We ran GGA-PBEsol on Mg3Zn5O8 in Pm (Pm order with 46% unlike pairs) and found that its energy relative to the Pm order with 42% unlike pairs is -0.321 meV/atom.